crystal & space group & method & lowest photon energy with direct absorption coefficient α$_{dir}$ ≥ 1 μm⁻¹ [eV] & theoretical onset–gap separation (E$_{onset}$ − E$_{gap}$) [eV] & lowest photon energy with direct absorption coefficient α$_{dir}$ ≥ 10 μm⁻¹ [eV] & optical absorption coefficient for vertical transitions at a wavelength of 589 nm [per μm] & ideal solar cell efficiency for a 0.5 μm thick absorber with direct absorption only [%] \\
\hline
MgHgS$_2$O$_8$ & C2/m & r2SCAN shifted to the HSE06 gap & 5.33 & 0.73 & 5.94 & 0.00 & 0.0 \\
Li2VF6 & P42/mnm & r2SCAN+U shifted to the HSE06 gap & 3.62 & 0.17 & 6.18 & 0.00 & 0.4 \\
C15H14Cl2N2O2 & P-1 & r2SCAN+rVV10 shifted to the HSE06 gap & 4.38 & 0.17 & 4.53 & 0.00 & 0.0 \\
Bi$_2$P$_4$O$_{13}$ & C2/c & r2SCAN shifted to the HSE06 gap & 6.42 & 0.09 & 6.52 & 0.00 & 0.0 \\